Sc-Mo compound Sc₄Mo₃ in Cmme, #67
functional: r2SCAN
magnetization M: 0.00 μB/atom

La₂₁Fe₈C₁₂Bi₇ in Fm-3m, #225
functional: r2SCAN
magnetization M: 0.00 μB/atom